First-principles data

Q: What does HSE12 give for Co2Ni7 (space group P-31m)?
A: The calculated band gap is 0.00 eV.

Task: estimate the r²SCAN result for Al incorporated on the Nb sublattice (7-fold site) in Nb5Se4 (space group I4/m) (1 in 15).
Answer: lattice constant a 9.903 Å, lattice constant c 3.497 Å, mean distance from the doped site to its 7 nearest neighbours 2.659 Å and change in volume per atom 0.589 %